Q: What does MEAM (force field) give for CrCo8 (space group I4/mmm)?
A: The lowest optical phonon at the zone centre (negative if imaginary) is 142.7 cm⁻¹.

Task: estimate the r2SCAN meta-GGA result for hcp copper (ε_biax = +4.5% in the (0001) plane, all other strains zero).
Answer: lowest optical phonon at the zone centre (negative if imaginary) 110.7 cm⁻¹

Q: What does GGA-PBEsol give for La4SnSbTe2 (space group P2/m)?
A: The lowest optical phonon at the zone centre (negative if imaginary) is 56.43 cm⁻¹.

Task: estimate the r2SCAN+D3(BJ) result for C3H20Cl2N2O5Pt (space group P-1) (at 0.5 GPa).
Answer: lowest optical phonon at the zone centre (negative if imaginary) -129.3 cm⁻¹

Task: estimate the rVV10 result for C7H5I2NO2 (space group P-1).
Answer: lowest optical phonon at the zone centre (negative if imaginary) 34.75 cm⁻¹

Task: estimate the PET-OMat-S (machine-learned potential) result for Ca2Pt2In (space group Immm).
Answer: lowest optical phonon at the zone centre (negative if imaginary) 62.13 cm⁻¹

Task: estimate the GGA-PBEsol result for Ca5PdCd4 (space group P4/mmm).
Answer: lowest optical phonon at the zone centre (negative if imaginary) 38.05 cm⁻¹

Task: estimate the GGA-PBEsol result for CoAg2Sn4 (space group C2/m).
Answer: lowest optical phonon at the zone centre (negative if imaginary) 56.55 cm⁻¹

Q: What does EAM (force field) give for Pt5Ni7 (space group Cm)?
A: The lowest optical phonon at the zone centre (negative if imaginary) is 86.47 cm⁻¹.

Task: estimate the SevenNet-0 (machine-learned potential) result for MoCu8 (space group I4/mmm).
Answer: lowest optical phonon at the zone centre (negative if imaginary) -41.87 cm⁻¹

Task: estimate the MACE-MPA-0 (machine-learned potential) result for Ni4SnSi3 (space group Cmm2) (remark: doubtful: it relaxed to a cell whose proportions differ from the given one's by over 8%).
Answer: lowest optical phonon at the zone centre (negative if imaginary) -40.05 cm⁻¹

Task: estimate the PET-MAD-S 1.6 (machine-learned potential) result for bismuth antimonate (space group I41/amd).
Answer: lowest optical phonon at the zone centre (negative if imaginary) -116.0 cm⁻¹

Q: What does SevenNet-l3i5 (machine-learned potential) give for FeIn2SnO6 (space group R3)?
A: The lowest optical phonon at the zone centre (negative if imaginary) is 109.1 cm⁻¹.

Q: What does PET-OMAD-S (machine-learned potential) give for In4PBi2Sb (space group I-4)?
A: The lowest optical phonon at the zone centre (negative if imaginary) is 28.86 cm⁻¹.

Task: estimate the EAM (force field) result for Pt3AgCu4 (space group P2/m).
Answer: lowest optical phonon at the zone centre (negative if imaginary) 59.57 cm⁻¹

Task: estimate the MACE-MPA-0 (machine-learned potential) result for Ga4AlAs5 (space group I-4).
Answer: lowest optical phonon at the zone centre (negative if imaginary) 86.19 cm⁻¹

Q: What does MACE-MPA-0 (machine-learned potential) give for CsSc5S8 (space group C2/m)?
A: The lowest optical phonon at the zone centre (negative if imaginary) is 39.96 cm⁻¹.

Q: What does MACE-MPA-0 (machine-learned potential) give for CoNi5Ge3 (space group Amm2)?
A: The lowest optical phonon at the zone centre (negative if imaginary) is 91.43 cm⁻¹.

Q: What does MACE-MPA-0 (machine-learned potential) give for Ba3Ni (space group Cmmm)?
A: The lowest optical phonon at the zone centre (negative if imaginary) is 44.42 cm⁻¹.

Task: estimate the r2SCAN meta-GGA result for Mg3CdPbSeTe4 (space group Cm).
Answer: lowest optical phonon at the zone centre (negative if imaginary) 26.02 cm⁻¹, mean electronic relative permittivity 5.951 and long-wavelength refractive index (mean over directions) 2.439

Q: What does optPBE-vdW give for sulfur (space group I4/mmm) (at 2 GPa)?
A: The lowest optical phonon at the zone centre (negative if imaginary) is 189.7 cm⁻¹.

Q: What does GGA-PBEsol give for NbNi2Fe (space group P4/mmm)?
A: The lowest optical phonon at the zone centre (negative if imaginary) is 160.2 cm⁻¹.

Q: What does GGA-PBEsol give for Nb3Al2Mo4 (space group P-3m1)?
A: The lowest optical phonon at the zone centre (negative if imaginary) is 102.0 cm⁻¹.

Task: estimate the PET-MAD-S 1.6 (machine-learned potential) result for Mg4Sb2S (space group I4/mmm).
Answer: lowest optical phonon at the zone centre (negative if imaginary) -133.8 cm⁻¹